Computed values

1. WF$_6$ on fluorinated bixbyite Y$_2$O$_3$(111) (9.3 F/nm²), coverage 0.52 per nm², intact: r2SCAN+rVV10 (remark: one of several forms of this termination) length of the shortest adsorbate-to-surface F-Y bond 2.32 Å, length of the shortest adsorbate-to-surface W-O bond 1.85 Å, largest change in tungsten-fluorine bond length on adsorption 0.169 Å